compound, system, functional, remark, result
P-4m2 phase of Si3Ge with indium substituted for 1.56% of its germanium atoms (1.9×10²⁰ dopants per cm³), "periodically doped ordered alloy, neutral impurities, r2SCAN cell parameters from before doping", r2SCAN meta-GGA, not checked against measurements, mean lattice strain Δa/a on cell relaxation 0.061 %; relative c-axis expansion expected on cell optimization 0.080 %; relative linear expansion perpendicular to c expected on cell optimization 0.052 %; linear lattice dilation per unit dopant density 3.25 Å3; calculated lattice-strain component of ΔEg upon doping 0.003 eV
"AlN (wurtzite), Lu content 4.17% of cation sites", "fully relaxed, single Al46Lu2N48 SQS", r2SCAN meta-GGA, -, stiffened longitudinal acoustic velocity along c 10.22 km s⁻¹
a-InGaZnO4 (cooling rate 3 K/ps), "O atom (neighbours Ga at 1.89 Å (which has 4 O), Zn at 1.96 Å (4 O), Zn at 2.02 Å (4 O), Ga at 2.09 Å (3 O); 3.23 Å from the defect) at an O vacancy holding one H (charge -1; as H on metal; the missing O was bonded to 2 Ga and 1 Zn; nearest metals Ga at 1.6 Å, Zn at 1.7 Å, Ga at 2.1 Å, Ga at 3.1 Å and Zn at 3.5 Å)", LAK ΔSCF on r2SCAN geometries, "not checked against measurements; a learned potential made the glass; it may ionize in a larger cell; metals trap two of the electrons, and in HSE06 such forms are almost never as stable as charge +1; without the cell's charged background, about 0.2 eV higher per unit of positive charge", ΔEB(O 1s) with respect to the pristine-film O average 0.41 eV
vitreous Si3N4, "reaction Si-N + HF → Si-F + H-N of one molecule with one Si-N bond, product side, one reacting bond of 1.78 Å picked for a low-energy TS, attacked Si centre bearing 4 N, departing N bearing 3 Si at 116° and 125° to the reacting bond", r2SCAN+rVV10, a learned potential made the glass; the attacked bond doesn't fully break, atoms-in-molecules (AIM) charge on the Si undergoing attack 3.11 e; partial charge (Bader) on the leaving N -1.98 e; Bader charge on the F atom of the molecule -0.88 e; Bader charge of the transferred hydrogen 0.44 e
CH2C(C)CH2* → CH2CC* + CH2* on Al-terminated RuAl(100), -, harmonic transition-state theory on RPBE//rev-vdW-DF2, -, "200 °C forward rate constant, log10(k/s⁻¹) -9.4; 300 °C forward rate constant, log10(k/s⁻¹) -5.4; 400 °C forward rate constant, log10(k/s⁻¹) -2.5; log10(k_rev/s⁻¹) at 300 °C, per site at unit coverages 2.6"
Ir(CH3)F5* fragmentation step giving IrF5* + CH3* on an IrAl(110) slab with an Al/Ir mixed termination, -, harmonic transition-state theory on rev-vdW-DF2, "this method missed its lab check on barriers; only an estimate, as no saddle converged", "200 °C forward rate constant, log10(k/s⁻¹) 1.7; 300 °C forward rate constant, log10(k/s⁻¹) 3.6; 400 °C forward rate constant, log10(k/s⁻¹) 5.0; log10(k_rev/s⁻¹) at 300 °C, per site at unit coverages -7.3"
half-monolayer (2×1) phase of O in triply coordinated sites on Mo(110), "C atom (bonded to 3 H and C) of intact adsorbed BuOH, θ = 0.89 nm⁻²", PBEsol ΔSCF on r2SCAN+rVV10 geometries, not checked against measurements; the hole is probably overscreened in this small cell, "core-level C 1s binding-energy shift (relative to C bonded to 3 H and C in gaseous BuOH, after adding the adsorbate-free surface's work function) -0.25 eV"
amorphous HfO2 surface bearing 6.7 OH groups per nm², "methoxo(methyl)bis(methylcyclopentadienyl)hafnium adsorbed on a full inhibitor layer of aniline (bound by aniline + OH* → C6H6N* + H2O; 4.2 per nm²), in-plane cell area 1.19 nm²", transition-state theory on ωB97M-V//r2SCAN+rVV10, not checked against measurements; one patch of a glass that a learned potential made; with estimated vibrations, Arrhenius parameter Ea of molecular desorption at 250 °C 0.83 eV; decadic logarithm of the molecular desorption rate constant in s⁻¹ at 150 °C 8.9; decadic logarithm of the molecular desorption rate constant in s⁻¹ at 250 °C 10.8; decadic logarithm of the molecular desorption rate constant in s⁻¹ at 350 °C 12.1